1. TiN(100) in which 11.2 N per nm² have been replaced by O, from an initially bare slab, recoil ejection of Ti from the surface, Ti sitting 0.88 Å below the top atom, 5-fold coordinated to substrate O, kicked straight out along the normal, lateral cell area 0.71 nm², 0 K: r²SCAN molecular dynamics (remark: not checked against measurements; the free atom's calculated spin isn't the real one's) outward kinetic energy left to the Ti once it has escaped (estimated after a recoil of 5.955 eV) 0.06 eV, outward kinetic energy left to the Ti once it has escaped (estimated after a recoil of 8.722 eV) 2.91 eV